{"compound": "Nd3InC", "space_group": "Pm-3m", "method": "r2SCAN, for the best-conducting or the mean polarisation", "remark": "above a zero of ε1 at 0.27 eV that is too damped to count", "lowest plasmon resonance energy (max-conductivity or avg. polarization) [eV]": 7.27}
{"compound": "LiMgIn", "space_group": "#156", "method": "r2SCAN, for the best-conducting or the mean polarisation", "lowest plasmon resonance energy (max-conductivity or avg. polarization) [eV]": 11.30}
{"compound": "Ba2N3", "space_group": "P-1", "system": "wavelength: 633, thickness: 10", "method": "r2SCAN, for the best-conducting or the mean polarisation", "lowest plasmon resonance energy (max-conductivity or avg. polarization) [eV]": 3.29}
{"compound": "Li12Zn3Al3Sn2", "space_group": "#160", "method": "r2SCAN, for the best-conducting or the mean polarisation", "lowest plasmon resonance energy (max-conductivity or avg. polarization) [eV]": 2.05}
{"compound": "In4TaMoS4", "space_group": "#187", "method": "r2SCAN, for the best-conducting or the mean polarisation", "lowest plasmon resonance energy (max-conductivity or avg. polarization) [eV]": 9.29}
{"compound": "NaCu2S2", "space_group": "#164", "method": "r2SCAN+rVV10, for the best-conducting or the mean polarisation", "lowest plasmon resonance energy (max-conductivity or avg. polarization) [eV]": 1.65}
{"compound": "SrIn", "space_group": "Pm-3m", "system": "wavelength: 532, thickness: 10", "method": "PBEsol, for the best-conducting or the mean polarisation", "lowest plasmon resonance energy (max-conductivity or avg. polarization) [eV]": 9.74}
{"compound": "HfBH", "space_group": "R-3m", "system": "wavelength: 633, thickness: 10", "method": "PBEsol, for the best-conducting or the mean polarisation", "lowest plasmon resonance energy (max-conductivity or avg. polarization) [eV]": 20.90}
{"compound": "ordered Mg0.75Zn0.25", "space_group": "#63", "method": "r2SCAN, for the best-conducting or the mean polarisation", "lowest plasmon resonance energy (max-conductivity or avg. polarization) [eV]": 11.54}
{"compound": "PtAu2Al6", "space_group": "#164", "method": "r2SCAN, for the best-conducting or the mean polarisation", "lowest plasmon resonance energy (max-conductivity or avg. polarization) [eV]": 2.55}
{"compound": "GaSb", "space_group": "#119", "method": "r2SCAN+rVV10, for the best-conducting or the mean polarisation", "remark": "above a zero of ε1 at 1.27 eV that is too damped to count", "lowest plasmon resonance energy (max-conductivity or avg. polarization) [eV]": 14.92}
{"compound": "NiAs-type BeTe", "method": "r2SCAN+rVV10, for the best-conducting or the mean polarisation", "lowest plasmon resonance energy (max-conductivity or avg. polarization) [eV]": 18.05}
{"compound": "YHfN2", "space_group": "#166", "method": "r2SCAN, for the best-conducting or the mean polarisation", "lowest plasmon resonance energy (max-conductivity or avg. polarization) [eV]": 2.52}
{"compound": "CsAgCl3", "space_group": "#139", "method": "r2SCAN, for the best-conducting or the mean polarisation", "lowest plasmon resonance energy (max-conductivity or avg. polarization) [eV]": 2.18}
{"compound": "Ta4O5", "space_group": "#65", "method": "r2SCAN+rVV10, for the best-conducting or the mean polarisation", "lowest plasmon resonance energy (max-conductivity or avg. polarization) [eV]": 7.79}
{"compound": "Na2PdSn3", "space_group": "#123", "method": "r2SCAN+rVV10, for the best-conducting or the mean polarisation", "lowest plasmon resonance energy (max-conductivity or avg. polarization) [eV]": 12.12}
{"compound": "SrCu2Ga", "space_group": "#166", "system": "wavelength: 633, thickness: 10", "method": "r2SCAN+rVV10, for the best-conducting or the mean polarisation", "lowest plasmon resonance energy (max-conductivity or avg. polarization) [eV]": 3.26}
{"compound": "MgRhSi", "space_group": "#62", "system": "wavelength: 633, thickness: 10", "method": "PBEsol, for the best-conducting or the mean polarisation", "remark": "above a zero of ε1 at 3.82 eV that is too damped to count", "lowest plasmon resonance energy (max-conductivity or avg. polarization) [eV]": 18.38}
{"compound": "Li2PdSb", "space_group": "F-43m", "method": "r2SCAN, for the best-conducting or the mean polarisation", "lowest plasmon resonance energy (max-conductivity or avg. polarization) [eV]": 2.13}
{"compound": "CaNi2Al2", "space_group": "#139", "system": "wavelength: 555, thickness: 10", "method": "PBEsol, for the best-conducting or the mean polarisation", "lowest plasmon resonance energy (max-conductivity or avg. polarization) [eV]": 13.69}
{"compound": "LiGe", "space_group": "#123", "method": "r2SCAN, for the best-conducting or the mean polarisation", "lowest plasmon resonance energy (max-conductivity or avg. polarization) [eV]": 15.24}
{"compound": "SrIn2Pb2", "space_group": "#139", "system": "wavelength: 300, thickness: 10", "method": "PBEsol, for the best-conducting or the mean polarisation", "lowest plasmon resonance energy (max-conductivity or avg. polarization) [eV]": 10.47}
{"compound": "Hf2CuGaSb2", "space_group": "P-4m2", "method": "r2SCAN+rVV10, for the best-conducting or the mean polarisation", "lowest plasmon resonance energy (max-conductivity or avg. polarization) [eV]": 16.95}
{"compound": "CaW2O6", "space_group": "#31", "method": "r2SCAN, for the best-conducting or the mean polarisation", "lowest plasmon resonance energy (max-conductivity or avg. polarization) [eV]": 2.48}